Calculated properties

compound; symmetry; theory; volume [Å³/atom]
Zr6Se3S; Amm2; r2SCAN+rVV10; 21
BaGaNi; P6̄m2, no. 187; r2SCAN+rVV10; 25